Crystal  Case  Functional  Remark  log10 of the unblocked reaction probability per gas-surface encounter at 300 °C (no blocking by the layer)
bond-breaking step Rh(CH2CHCH2)3* → Rh(CH2CHCH2)2(CH2CHCH)* + hydrogen adatom on rhodium (111) with a preadsorbed NH density of 5.7 nm⁻²  surface cell area 1.57 nm²  harmonic transition-state theory on optB88-vdW//rev-vdW-DF2  the same calculation in rev-vdW-DF2 missed its lab check on clean surfaces' barriers; the barrier may be too low, as DFT didn't follow the whole path; any barrier to entering the layer is left out; DFT didn't follow the whole path; may be too fast, as any rise to the separated fragments isn't counted  -5.6
reaction Ru(Me-amd)2(CO)2* → Ru(Me-amd)2(CO)* + CO* on Ru(0001) precovered with 10.1 H per nm²  1.59 nm² cell, Me-amd: N,N'-dimethylacetamidinate  harmonic transition-state theory on optB88-vdW//rev-vdW-DF2  the same calculation in rev-vdW-DF2 missed its lab check on clean surfaces' barriers; the search may have missed a lower arrangement of the layer; any barrier to entering the layer is left out; may be too fast, as any rise to the separated fragments isn't counted  0.0